{"formula": "Cr2W3V3(010)", "sg": "#71", "case": "10.7 Å film", "xc": "HSE06", "remark": "doubtful: it includes the strain energy of another functional's geometry", "γ_surf [J/m²]": 3.44}
{"formula": "Co2CaBP(100)", "sg": "#107", "case": "5.4 Å film", "xc": "HSE12s", "remark": "doubtful: it includes the strain energy of another functional's geometry", "γ_surf [J/m²]": 2.05}
{"formula": "Sc2MgO(11-20)", "sg": "#160", "case": "8.0 Å film", "xc": "PBEsol", "γ_surf [J/m²]": 1.23}
{"formula": "Ti2Sn", "sg": "Cmcm", "case": "(001) surface, 4.4 Å film", "xc": "HSE06", "remark": "doubtful: it includes the strain energy of another functional's geometry", "γ_surf [J/m²]": 1.73}
{"formula": "CdMg2S2Se(010)", "sg": "#36", "case": "3.6 Å film", "xc": "MS0", "remark": "doubtful: it includes the strain energy of another functional's geometry", "γ_surf [J/m²]": 0.39}
{"formula": "L12 Ni3Ge(311)", "case": "6.4 Å film", "xc": "PBEsol", "γ_surf [J/m²]": 2.36}
{"formula": "SiO2(001)", "sg": "#14", "case": "4.1 Å film", "xc": "r2SCAN", "γ_surf [J/m²]": 0.62, "experimental value": "SiO2 (amorphous): mean surface energy = 0.27 J/m² (surface enthalpy)"}
{"formula": "Co2PtAl3", "sg": "P4/mmm", "case": "(110) surface, 7.9 Å film", "xc": "HISS", "remark": "doubtful: it includes the strain energy of another functional's geometry", "γ_surf [J/m²]": 0.95}
{"formula": "CoMoP(100)", "sg": "#62", "case": "5.7 Å film", "xc": "PBEsol", "γ_surf [J/m²]": 3.23}
{"formula": "ordered PbSe0.5Te0.5(100)", "sg": "#31", "case": "6.8 Å film", "xc": "SevenNet-l3i5 (machine-learned potential)", "γ_surf [J/m²]": 0.38}
{"formula": "ordered Sc0.25In0.5Ga0.25N(010)", "sg": "#8", "case": "6.4 Å film", "xc": "r2SCAN", "γ_surf [J/m²]": 1.85}
{"formula": "In2Zn2O5(11-20)", "sg": "#160", "case": "3.4 Å film", "xc": "HSE06", "γ_surf [J/m²]": 0.77}
{"formula": "YGe2NbO6(010)", "sg": "#38", "case": "12.4 Å film", "xc": "HSE06", "γ_surf [J/m²]": 0.53}
{"formula": "TiCrC", "sg": "R3m", "case": "(11-20) surface, 10.3 Å film", "xc": "MACE-MPA-0 (machine-learned potential)", "γ_surf [J/m²]": 2.61}
{"formula": "Li2PbO3", "sg": "C2/c", "case": "(010) surface, 13.9 Å film", "xc": "LDA", "remark": "doubtful: it includes the strain energy of another functional's geometry", "γ_surf [J/m²]": 1.86}
{"formula": "PbCdCa(10-10)", "sg": "#189", "case": "13.3 Å film", "xc": "PET-OMat-S (machine-learned potential)", "γ_surf [J/m²]": 0.61}
{"formula": "ordered Ta0.5Nb0.5N(100)", "sg": "#44", "case": "4.3 Å film", "xc": "PBEsol", "γ_surf [J/m²]": 3.79}
{"formula": "ZnBeS2(100)", "sg": "#33", "case": "6.2 Å film", "xc": "HSE06", "γ_surf [J/m²]": 0.47}
{"formula": "InZn2Mg3(110)", "sg": "#123", "case": "6.9 Å film", "xc": "PBEsol", "remark": "doubtful: the cells may differ in a second way, such as a distortion that only some of them made, so their differences needn't come from the stated change", "γ_surf [J/m²]": 0.77}
{"formula": "Sn2PbTe3(010)", "sg": "#71", "case": "6.3 Å film", "xc": "SCAN", "remark": "doubtful: it includes the strain energy of another functional's geometry", "γ_surf [J/m²]": 0.16}
{"formula": "Nb2Ni", "sg": "I4/mcm", "case": "(101) surface, 11.4 Å film", "xc": "PBEsol", "γ_surf [J/m²]": 2.74}
{"formula": "CoRhP(100)", "sg": "#129", "case": "8.7 Å film", "xc": "r2SCAN", "γ_surf [J/m²]": 2.18}
{"formula": "Al6Ni3Pt(11-20)", "sg": "#156", "case": "8.1 Å film", "xc": "PBEsol", "γ_surf [J/m²]": 1.79}
{"formula": "TaCaGe(101)", "sg": "#129", "case": "7.2 Å film", "xc": "HSE06", "remark": "doubtful: it includes the strain energy of another functional's geometry", "γ_surf [J/m²]": 1.71}